DFT results

We ran HSE06 on Ge substituting for B (next to 1 F and 3 O) in BiB2O4F (P32) (1 in 6) and found that its substitution energy E_sub is 4.63 eV. When V4Co5 (I4/mmm) is calculated with r2SCAN, the formation energy from the elements is -0.03 eV atom⁻¹. When As substituting for O (site 5 of 6) in Sr4Hf3TiO12 (P-1) (sublattice concentration 1/24) is calculated with N12, the theoretical E_LUMO − E_HOMO is 0.405 eV. We ran HSE06 on Pt substituting for Co in RuCoCu2 (P4/mmm) (sublattice concentration 1/9) (remark: doubtful: it includes the strain energy of another functional's geometry) and found that its substitution energy E_sub is -1.11 eV. When a film with its surfaces parallel to the (0001) planes of TiGe2 (≈11-Å-thick layer) is calculated with HSE06, the theoretical bandgap is 0.00 eV. We ran HSE06 on Ni3Sb (I4/mmm) and found that its theoretical bandgap is 0.00 eV. When a neutral missing O atom (next to 1 O) in Ag6TeO8 (R-3) (30-site supercell, all Δμ = 0 relative to the elemental phases) is calculated with MACE-MPA-0 (machine-learned potential), the formation energy is 0.61 eV. When a neutral Ti-on-Nb antisite defect (next to 1 C and 5 N) in Ti3Nb2CN4 (I4mm) (50-site supercell, all Δμ = 0 relative to the elemental phases) is calculated with HSE06 (remark: doubtful: it includes the strain energy of another functional's geometry), the formation energy is -1.41 eV. We ran SG4 on GeSi5C5Sn (Pm) and found that its D(E) averaged from about 0.4 eV below to about 0.4 eV above E_F is 0.083 states/eV per atom. When CsKAs2F8 (C2) is calculated with HSE06, the theoretical bandgap is 6.16 eV. When Pd substituting for Bi (site 2 of 2) in SrBi2O4 (C2/m) (25% Pd doping) is calculated with TASK, the net spin magnetisation per cell is 0.999 Bohr magnetons and the largest single-site spin moment (m_max) is 0.386 Bohr magnetons. We ran HSE06 on a (010) slab of V3C (Cmcm) (12.6 Å slab) and found that its workfunction is 4.24 eV. When Sr substituting for Ba in BaCoSO (P21/m) (sublattice concentration 1/8) is calculated with BEEF-vdW, the net spin magnetisation per cell is 0.001 Bohr magnetons and the largest single-site spin moment (m_max) is 2.141 Bohr magnetons. When NbReS4 (P-1) is calculated with r²SCAN+D3(BJ), the D(E) averaged from about 0.4 eV below to about 0.4 eV above E_F is 0.303 states/eV per atom. When a (100) slab of CsBr2 (I4/mmm) (12.2 Å slab) is calculated with HLE17, the electron affinity (EA) is 5.03 eV. We ran TM on a neutral missing K atom in KTlTe5 (Cm) (28-atom host supercell) and found that its D(E) averaged from about 0.4 eV below to about 0.4 eV above E_F is 0.388 states/eV per atom. When a (110) slab of Ag4CuZn5 (P4/mmm) (6.3 Å slab) is calculated with HISS (remark: doubtful: it includes the strain energy of another functional's geometry), the E_surf is 1.08 J m⁻². We ran r2SCAN on HfTi2C (Cmmm) and found that its cell parameter a is 4.616 Å, its lattice parameter b is 8.761 Å and its c-axis length is 3.088 Å. When ZnAl (P4/nmm) is calculated with optB88-vdW (remark: doubtful), the D(E) averaged from about 0.4 eV below to about 0.4 eV above E_F is 0.337 states/eV per atom. We ran r2SCAN on a (110) slab of V2CrCo (P4/mmm) (4.1 Å slab) (remark: doubtful) and found that its theoretical bandgap is 0.00 eV. We ran optPBE-vdW on a (110) slab of TaRhCoZn (F-43m) (8.5 Å slab) and found that its workfunction is 4.73 eV. When a neutral Tl interstitial in Li2TlBiCl6 (R-3) (30-atom host supercell) is calculated with AM05, the theoretical widest gap in the density of states around E_F is 2.242 eV and the theoretical E_LUMO − E_HOMO is 0.505 eV. We ran HSE03 on Ca2RuIrSn4 (Amm2) and found that its D(E) averaged from about 0.4 eV below to about 0.4 eV above E_F is 0.382 states/eV per atom. When TaWMo2Co12 (P-6m2) is calculated with MS1, the D(E) averaged from about 0.4 eV below to about 0.4 eV above E_F is 0.577 states/eV per atom, the spin polarisation near the Fermi level is 11.33 % and the largest single-site spin moment (m_max) is 0.863 Bohr magnetons.